Computed values

compound  symmetry  functional  E_f [eV per atom]
MgBe2O3  Imm2  HSEsol  -2.79
Hf2O  P-31m, no. 162  GGA-PBEsol  -1.84
Si3H4  P21/m, no. 11  r²SCAN  0.03
Mg2InSbN4  I-42m  r²SCAN  -0.42